Simulation summary

[r²SCAN] ZnBeSe2 [Pmc21] (remark: signs depend on the cell's orientation): EO coefficient r33 = -1.22 pm/V, EO coefficient r23 = 0.68 pm/V, EO coefficient r42 = 0.57 pm/V, EO coefficient r51 = 0.50 pm/V, EO coefficient r13 = 0.35 pm/V